DFT results

With r2SCAN meta-GGA, we obtain for Ir8Pd3Hg3ZnGa3Al6 (space group #25) a ΔHf of -0.70 eV atom⁻¹.
Calculations on TaAu2 (space group Cmcm) with r2SCAN meta-GGA yield a ΔHf of -0.04 eV atom⁻¹.